formula & symmetry & system & method & remark & result \\
\hline
manganese aluminum oxide spinel & Fd-3m, no. 227 & - & Boltzmann equation in r²SCAN & - & share of the lattice thermal conductivity that is tunnelling between modes at 300 K by the Boltzmann equation in r2SCAN 4.00 %; mean width of the phonons, as a share of their frequency, in r2SCAN at 300 K 1.1 % \\
N2S3O & Cc & - & HSE06 & - & calculated least direct gap 3.08 eV \\
Tb$_{6}$Ni$_{2}$Hg & Immm, no. 71 & - & r2SCAN & 4f levels left out & calculated band gap 0.00 eV \\
Hf$_{2}$Ge & I4/mcm, no. 140 & - & r2SCAN & - & bulk modulus 142 GPa \\
wolframite-type magnesium tungsten oxide & - & gap: HSE06, wavelength: 1000, thickness: 500 & r2SCAN & - & calculated Kane energy of the transition across the least direct gap 1.17 eV \\
Sc$_{2}$Zr$_{2}$O$_{7}$ & Fd-3m, no. 227 & - & r2SCAN & - & bulk modulus 179 GPa \\
Zr$_{2}$Ni$_{2}$In & P4/mbm, no. 127 & - & r2SCAN & - & density 8.04 g/cm³; energy above competing phases -65 meV/atom; cohesive energy 5.16 eV/atom; states at Fermi level 0.56 per eV per atom \\
D022-TiGa$_{3}$ & - & - & r2SCAN & - & density 6.90 g/cm³; energy above competing phases -34 meV/atom; cohesive energy 3.69 eV/atom; states at Fermi level 0.33 per eV per atom \\
Cd4SeS3 & Pmn21 & - & r2SCAN & - & density 4.95 g/cm³; energy above competing phases 2 meV/atom; cohesive energy 2.76 eV/atom \\
α-tellurium(IV) oxide & P4$_{1}$2$_{1}$2, no. 92 & - & HSE06 & - & lattice thermal conductivity in its best direction at 300 K by the Boltzmann equation in HSE06 3.27 W/(m K) \\
pseudocubic cadmium indium selenide & - & - & r²SCAN+rVV10 & - & formation energy -0.71 eV/atom \\
BiCo$_{2}$O$_{6}$ & P-31m, no. 162 & - & r²SCAN+U & - & shear modulus 86 GPa; Young's modulus 224 GPa \\
Hg3WO6 & P-1 & - & a photodiode's simulation (drift-diffusion, with HSE06's gap and AMSET on r²SCAN's bands) & - & photodiode bandwidth 1.66 GHz; bandwidth-efficiency product 1.66 GHz; saturation current density 109.0 A/cm²; quantum efficiency at 355 nm 100 % \\
Hf$_{3}$BN$_{2}$ & Immm, no. 71 & - & r2SCAN & - & coherence length without defects in r2SCAN 1129 nm; London penetration depth without defects in r2SCAN 44 nm; product of λ and the phonons' mean square energy in r2SCAN 908 meV²; logarithmic mean energy of the phonons that couple in r2SCAN 31.6 meV; depairing current density without defects 4.6 MA/cm² \\
GaCrF$_{6}$ & R-3, no. 148 & temperature: 300 & Boltzmann equation in the hybrid HSE06 & without scattering by spins & mean lattice thermal conductivity in HSE06 at 300 K 8.82 W/(m K); lattice thermal conductivity in its worst direction at 300 K by the Boltzmann equation in HSE06 7.62 W/(m K); ratio of the best direction's lattice thermal conductivity to the worst's at 300 K by the Boltzmann equation in HSE06 1.47 \\
Zr3Zn3O & Fd-3m & - & r2SCAN & - & formation energy -1.07 eV/atom \\
LiV$_{2}$F$_{7}$ & C2/c, no. 15 & - & r2SCAN & - & density 3.59 g/cm³; energy above competing phases 4 meV/atom; cohesive energy 4.96 eV/atom \\
La4Pt2Bi & Cmcm & - & r²SCAN+rVV10 & - & volume 31.7 Å³/atom \\
Cu$_{2}$BeGeSe$_{4}$ (111) surface & I-42m, no. 121 & - & r2SCAN & - & surface energy 0.44 J/m2 \\
ZnIn2SnP4 & I-42m & temperature: 300, mass of: Zn, mass: 40.0 & Boltzmann equation in r²SCAN+rVV10, with Zn's mass set to 40 & - & mean lattice thermal conductivity at 300 K by the Boltzmann equation in r2SCAN, with one element's mass changed 38.42 W/(m K); lattice thermal conductivity in its best direction at 300 K by the Boltzmann equation in r2SCAN, with one element's mass changed 38.49 W/(m K); lattice thermal conductivity in its worst direction at 300 K by the Boltzmann equation in r2SCAN, with one element's mass changed 38.38 W/(m K); ratio of the best direction's lattice thermal conductivity to the worst's at 300 K by the Boltzmann equation in r2SCAN, with one element's mass changed 1.00; mean lattice thermal conductivity with one isotope of each element at 300 K by the Boltzmann equation in r2SCAN, with one element's mass changed 41.07 W/(m K); mean width of the phonons, as a share of their frequency, at 300 K by the Boltzmann equation in r2SCAN, with one element's mass changed 0.30 % \\
Pr$_{3}$AsSe$_{2}$ (01-12) surface & P-3m1, no. 164 & - & r2SCAN & - & work function 2.77 eV \\
Sr$_{2}$ThO$_{4}$ & Pbam, no. 55 & - & r2SCAN & - & formation energy -3.47 eV/atom \\
K$_{2}$Sn$_{3}$O$_{7}$ & Pnma, no. 62 & - & r2SCAN & - & free path beyond which half of the heat is carried at 300 K by the Boltzmann equation in r2SCAN 21.2 nm; mean lattice thermal conductivity with one isotope of each element at 300 K by the Boltzmann equation in r2SCAN 6.23 W/(m K); share of the heat-carrying phonons' scattering that is by four-phonon collisions at 300 K by the Boltzmann equation in r2SCAN 7.2 % \\
B1 hafnium mononitride & - & - & r2SCAN & - & root-mean-square Fermi velocity 11.34 10⁵ m/s; plasma frequency along a 9.34 eV; plasma frequency along b 9.34 eV; plasma frequency along c 9.34 eV \\
Heusler ScNi$_{2}$In & - & pair: In Sc & a learned potential, in random cells that it relaxed and DFT didn't & - & ordering energy by a learned potential, in cells that it relaxed and DFT didn't 98 meV per atom \\
KAlTi$_{3}$O$_{8}$ & Cm, no. 8 & - & MPB, on r²SCAN with the gap of HSE06 & - & shortest wavelength at which a waveguide's dispersion is anomalous 672 nm \\
MgTeO$_{4}$ & P2$_{1}$/c, no. 14 & - & r2SCAN & - & density 5.36 g/cm³; energy above competing phases -53 meV/atom; cohesive energy 4.33 eV/atom \\
rocksalt tantalum monocarbide & - & wavelength: 633, thickness: 10 & r2SCAN & - & mean absorption of a small sphere in water from 400 to 700 nm 29.6 μm² per μm³; mean absorption of a small sphere in water from 700 to 1350 nm 3.3 μm² per μm³; mean ε2 of the transitions between bands from 800 to 2500 nm 12.1 \\
Ta$_{4}$MoC$_{4}$ & P3m1, no. 156 & - & r2SCAN & - & shear modulus 172 GPa; Young's modulus 436 GPa \\
DyPaO4 & P4/mmm & (101) surface & r2SCAN & - & surface energy 0.97 J/m2 \\
MgPt$_{3}$O$_{6}$ & Cmmm, no. 65 & - & r2SCAN & - & volume 11.2 Å³/atom \\
Fe3Ni2 & P4/mmm & - & r2SCAN & - & formation energy -0.07 eV/atom \\